DFT results

| Formula | Space group | Method | Remark | Result |
|---|---|---|---|---|
| Li3AsO4 | I-42m | HSE | doubtful | reciprocal of the direction-averaged inverse hole effective mass 5.968 m0 |
| MgSnGe2O6 | R3 | r2SCAN+rVV10 | doubtful | reciprocal of the direction-averaged inverse hole effective mass 0.845 m0 |
| Cd6TeSe5 | Cm | r²SCAN | - | reciprocal of the direction-averaged inverse hole effective mass 0.281 m0; highest Γ-point phonon frequency of the simulation cell 190.3 1/cm; ΔE_mix vs. R3m CdSe and R3m CdTe 9.458 meV per atom |
| Pb2Sn2HgSe5 | Cm, no. 8 | GGA-PBEsol | doubtful: the gap is so narrow that the bands may be inverted | reciprocal of the direction-averaged inverse hole effective mass 0.275 m0 |
| Pb2HgS3 | Cmcm, no. 63 | TASK | - | reciprocal of the direction-averaged inverse hole effective mass 0.472 m0 |
| CaCuTeF | P4/nmm, no. 129 | PBEsol+SOC | - | reciprocal of the direction-averaged inverse hole effective mass 0.393 m0; Voigt–Reuss–Hill shear modulus 16.48 GPa; Hill Young's modulus E_H 45.55 GPa; elastic tensor component C11 121.3 GPa; elastic tensor component C12 33.71 GPa |
| RbC2N2Br | C2/m, no. 12 | GGA-PBEsol | - | reciprocal of the direction-averaged inverse hole effective mass 2.878 m0 |
| Cd4Pb2SSe5 | P3m1, no. 156 | r²SCAN | - | reciprocal of the direction-averaged inverse hole effective mass 1.146 m0 |
| ordered AgCl0.75Br0.25 | I-42m, no. 121 | r2SCAN-L | - | reciprocal of the direction-averaged inverse hole effective mass 0.875 m0 |
| NaBaBi | F-43m, no. 216 | MGGAC | doubtful | reciprocal of the direction-averaged inverse hole effective mass 1.142 m0 |
| MgZnK2F6 | Fm-3m, no. 225 | HSE | doubtful | reciprocal of the direction-averaged inverse hole effective mass 4.670 m0 |
| Zn2CdHg3O6 | P1, no. 1 | HSE | - | reciprocal of the direction-averaged inverse hole effective mass 0.313 m0 |
| Ba3Sr3P3ICl2 | Cm, no. 8 | r²SCAN | doubtful: two programs disagree under PBEsol | reciprocal of the direction-averaged inverse hole effective mass 2.457 m0 |
| CdSnPAs | I2_12_12_1, no. 24 | LAK | - | reciprocal of the direction-averaged inverse hole effective mass 0.153 m0 |
| BaCaSn3O8 | Cm, no. 8 | r²SCAN | - | reciprocal of the direction-averaged inverse hole effective mass 2.636 m0 |
| ordered In0.8Ga0.2N | R-3m, no. 166 | r²SCAN | doubtful | reciprocal of the direction-averaged inverse hole effective mass 0.616 m0 |
| Al2AsSb | Pmn21 | TASK | - | reciprocal of the direction-averaged inverse hole effective mass 0.337 m0 |
| Sr2V2O7 | C2/m, no. 12 | r²SCAN | - | reciprocal of the direction-averaged inverse hole effective mass 2.931 m0 |
| AgInSTe | Cc, no. 9 | r2SCAN+SOC | - | reciprocal of the direction-averaged inverse hole effective mass 0.210 m0 |
| YInSe3 | P2_1/m, no. 11 | rev-vdW-DF2 | - | reciprocal of the direction-averaged inverse hole effective mass 0.405 m0 |
| CaGa2O4 | P2_1/m, no. 11 | r²SCAN | doubtful | reciprocal of the direction-averaged inverse hole effective mass 1.517 m0 |
| In3GaAlP5 | Cm | rev-vdW-DF2 | - | reciprocal of the direction-averaged inverse hole effective mass 0.174 m0 |
| Sr2HfZrO6 | I4/m, no. 87 | mBEEF | - | reciprocal of the direction-averaged inverse hole effective mass 2.236 m0 |
| SrGe2Te3 | P-3m1 | rev-vdW-DF2 | - | reciprocal of the direction-averaged inverse hole effective mass 0.202 m0; Voigt–Reuss–Hill shear modulus 30.28 GPa; Hill Young's modulus E_H 74.05 GPa; elastic tensor component C11 80.69 GPa; elastic tensor component C12 17.16 GPa |
| ScGa2Al2N5 | R3m | GGA-PBEsol | - | reciprocal of the direction-averaged inverse hole effective mass 0.699 m0 |
| CsK2InCl6 | R-3, no. 148 | GGA-PBEsol | doubtful | reciprocal of the direction-averaged inverse hole effective mass 4.005 m0 |
| NaLiBe2P2 | P-3m1, no. 164 | WC | - | reciprocal of the direction-averaged inverse hole effective mass 0.451 m0 |
| Mg2Be4S3Se3 | P3m1, no. 156 | r²SCAN | - | reciprocal of the direction-averaged inverse hole effective mass 0.567 m0 |
| ordered CdSe0.2Te0.8 | I-4m2, no. 119 | r²SCAN | - | reciprocal of the direction-averaged inverse hole effective mass 0.222 m0 |
| NaRa2O6Br | Fm-3m, no. 225 | TM | doubtful | reciprocal of the direction-averaged inverse hole effective mass 2.489 m0 |
| Mg3HfTi2Ir3Ga3 | Imm2 | GGA-PBEsol | doubtful | reciprocal of the direction-averaged inverse hole effective mass 0.648 m0 |
| Mg3Zn4S5Se2 | R3m, no. 160 | rev-vdW-DF2 | - | reciprocal of the direction-averaged inverse hole effective mass 0.603 m0 |